Q: What does EV93 give for BaTiP$_{2}$O$_{8}$ (space group P-3)?
A: The calculated band gap E$_{g}$ is 2.96 eV.
When BaTiP2O8 (phase not stated) is measured, the band gap is 3.8 eV (298 K).

Task: estimate the DFT (PBEsol) result for Mg$_{2}$Zn$_{6}$Se$_{3}$STe$_{4}$ (space group Fmm2).
Answer: calculated band gap E$_{g}$ 1.26 eV

Q: What does hybrid DFT (HSE06) give for Pd$_{2}$AuAgSn$_{4}$ (space group P-3m1)?
A: The calculated band gap E$_{g}$ is 0.00 eV.

Task: estimate the hybrid DFT (HSE06) result for LaAu$_{2}$ZnGa$_{2}$ (11-20) (space group P-3m1) (4.4 Å thin film).
Answer: calculated band gap E$_{g}$ 0.00 eV

Task: estimate the HISS result for Ti$_{2}$Ni$_{2}$Sn (100) (space group P4$_{2}$/mnm) (6.7 Å thin film).
Answer: calculated band gap E$_{g}$ 0.00 eV

Task: estimate the HISS result for Ba$_{2}$UCuO$_{6}$ (100) (space group I4/m) (5.7 Å thin film).
Answer: calculated band gap E$_{g}$ 3.66 eV

Task: estimate the hybrid DFT (HSE06) result for TaCrMo4C4 (space group P2/m).
Answer: calculated band gap E$_{g}$ 0.00 eV

Task: estimate the DFT (LDA) result for Sr$_{2}$MgS$_{3}$ (10-10) (space group P-3m1) (10.5 Å thin film).
Answer: calculated band gap E$_{g}$ 1.34 eV

Q: What does DFT (r2SCAN) give for the (001) surface of AlNbO4 (space group P2/c) (4.9 Å film)?
A: The calculated band gap E$_{g}$ is 2.99 eV.

Q: What does PBEsol+DMFT give for Fe$_{5}$Co$_{4}$Ni (space group P4/m)?
A: The calculated band gap E$_{g}$ is 0.00 eV.

Task: estimate the B1WC result for Sn$_{5}$CdTe$_{3}$Se$_{3}$ (space group P1) (remark: doubtful: the cells may differ in a second way, such as a distortion that only some of them made, so their differences needn't come from the stated change).
Answer: calculated band gap E$_{g}$ 0.86 eV

Task: estimate the HISS result for a sheet of MoNCl3 (space group P-1) (2 layers).
Answer: calculated band gap E$_{g}$ 3.27 eV

Task: estimate the r2SCAN+SOC result for NbV$_{4}$W$_{5}$ (110) (space group P4/mmm) (4.4 Å thin film).
Answer: calculated band gap E$_{g}$ 0.00 eV

Q: What does hybrid DFT (HSE06) give for MgCoO$_{3}$ (0001) (space group R-3) (18.0 Å thin film)?
A: The calculated band gap E$_{g}$ is 0.82 eV.

Q: What does GW (G0W0 from PBEsol) give for a two-dimensional crystal of CoSI (space group C2/m) (2 layers thick)?
A: The calculated band gap E$_{g}$ is 0.94 eV.

Task: estimate the hybrid DFT (HSE06) result for the (100) surface of Cs2TeCl4Br2 (space group I4/mmm) (15.1 Å film).
Answer: calculated band gap E$_{g}$ 3.21 eV

Q: What does DFT (r2SCAN) give for Hf$_{3}$MnRu$_{2}$ (space group P4/mmm)?
A: The calculated band gap E$_{g}$ is 0.00 eV.

Q: What does DFT (r2SCAN) give for the (101) surface of Y3CuZn2 (space group P4/mmm) (9.9 Å film)?
A: The calculated band gap E$_{g}$ is 0.00 eV.

Task: estimate the HSE12s+SOC result for Hf$_{2}$ZrS$_{4}$Te$_{2}$ (space group C2/m).
Answer: calculated band gap E$_{g}$ 0.36 eV

Task: estimate the vdW-DF result for RhPt$_{4}$ (space group I4/m).
Answer: calculated band gap E$_{g}$ 0.00 eV

Task: estimate the HISS result for Ni$_{2}$In$_{3}$ (11-20) (space group P-3m1) (4.4 Å thin film).
Answer: calculated band gap E$_{g}$ 0.00 eV

Q: What does DFT (PBEsol) give for Ti$_{3}$Cu$_{2}$Al$_{4}$ (001) (space group C2/m) (6.8 Å thin film)?
A: The calculated band gap E$_{g}$ is 0.00 eV.

Q: What does hybrid DFT (HSE06) give for Ti$_{3}$Ru$_{2}$Sn$_{3}$ (space group P-62m)?
A: The calculated band gap E$_{g}$ is 0.00 eV.

Q: What does DFT (PBEsol) give for a (110) slab of Ti$_{2}$TaMo$_{3}$ (thickness ~9 Å, Nb replacing the outermost Ti atoms)?
A: The calculated band gap E$_{g}$ is 0.00 eV.